Computed values

1. VOF (vanadium(III) oxyfluoride) (space group No. 14): r²SCAN+U magnetic moment 0.00 μ_B/atom
2. KSrNpO4 (space group I4mm): r2SCAN meta-GGA magnetic moment 0.29 μ_B/atom
3. Sb$_3$Te (space group No. 166): r²SCAN+rVV10 spectral reflectance R(λ) at 450 nm 91 %, spectral reflectance R(λ) at 550 nm 92 %, spectral reflectance R(λ) at 633 nm 92 %, spectral reflectance R(λ) at 650 nm 91 %
4. CaNi$_4$As$_2$ (space group No. 136): r2SCAN meta-GGA (remark: metallic, and in good metals electrons carry most of the heat) K/G 2.16, longitudinal acoustic velocity 5.63 km/s, v$_t$ 3.01 km/s, Debye sound velocity v$_D$ 3.37 km/s, characteristic Debye temperature Θ 416 K, amorphous limit of the lattice thermal conductivity 1.1 W/m-K
5. LiBeBO$_3$ (space group No. 2): r²SCAN + SOC valence-band spin-splitting energy 0.00 meV, spin-splitting parameter α of the valence band 0.00 eV Å, spin splitting Δ$_{CB}$ 0.00 meV, conduction-band spin-splitting constant α 0.00 eV Å
6. Tl$_2$CaBr$_4$ (space group No. 55): r²SCAN+rVV10 average partial charge on thallium by Bader partitioning 0.69 e, average partial charge on calcium by Bader partitioning 1.56 e, average partial charge on bromine by Bader partitioning -0.74 e
7. Mg14BiSb (space group P-6m2): r2SCAN meta-GGA unscreened Drude plasma frequency ħω_p 4.82 eV, smallest eigenvalue of the unscreened plasma frequency tensor 4.21 eV, lowest plasmon energy 11.65 eV, plasmonic FOM (−Re ε/Im ε) at 633 nm 1.1, fraction of incident sunlight absorbed by an opaque specimen 20 %, luminous transmittance of a 10 nm thick film 15 %
8. C$_8$H$_6$N$_2$ (space group No. 19): HSE06 hybrid DFT computed smallest direct band-gap energy E$_g$,dir 3.68 eV, computed electronic band gap E$_g$ with SOC included 3.61 eV